Simulation summary

r2SCAN+U predicts that CsPbNpCl6 (space group Imma) has an energy above hull of 107 meV/atom and a density of 3.45 g/cm³. r2SCAN predicts that Cs2Sr2(CO3)3 (space group I2_13) has an electron density of states mass of 2.7 m_e, an effective density of conduction states at 300 K of 1.1e+20 per cm³, a distance to the next conduction band of 0.00 eV, a hole mass of 10 m_e, a hole density of states mass of 12 m_e and an effective density of valence states at 300 K of 1e+21 per cm³.